Crystal & System & Functional & Remark & Free-surface segregation energy from a substitutional site in bulk Mo (negative if bound) (solute at its most stable site on either fracture surface) [eV] \\
\hline
Cu at the Σ17 (530)[001] symmetric tilt grain boundary in bcc Mo & one solute atom per 0.87 nm² & r²SCAN & not checked against measurements & -1.66 \\